First-principles data

monoclinic BaMg9Ga3 (space group C2/m) by r²SCAN → energy width ΔE of the hyperbolic window 0.00 eV, average interband dielectric loss factor ε″ over the 800–2500 nm band 63
monoclinic Ti8V2Co (space group C2/m) by r²SCAN → magnetic moment 0.0 μB/atom
cubic Na4Ga3Si3O12Br (space group P-43n) by r²SCAN → shear modulus μ 24.8 GPa, Young's modulus 65.5 GPa, Poisson coefficient 0.32, theoretical density 2.99 g cm⁻³, bulk modulus 60.5 GPa, A^U 0.27
orthorhombic Sr5Rh2Ag2 (space group Cmce) by r²SCAN → average Sr Bader charge 1.24 e, average Rh Bader charge -1.83 e, average Ag Bader charge -1.26 e